| crystal | functional | remark | adsorption energy at the step's foot, from the free atom (negative if bound) [eV] |
|---|---|---|---|
| single aluminum adatom at an A-type step, with its square microfacet, on Re(0001) | RPBE | the same calculation in r2SCAN+rVV10 missed its lab check on metal adatoms | -4.366 |